DFT results

## a single Cu adatom on Ta(110) with Cr in a quarter of its top layer
transition-state theory on RPBE with PBEsol's prefactor results
remark: not checked against measurements; the added element's arrangement is assumed; the prefactor is assumed, and may be tenfold off
rate per path of exchange with a surface atom (25 °C): 3.4e-13 s⁻¹
rate per path of exchange with a surface atom (100 °C): 3.2e-08 s⁻¹
rate per path of exchange with a surface atom (250 °C): 0.015 s⁻¹
rate per path of exchange with a surface atom (400 °C): 21 s⁻¹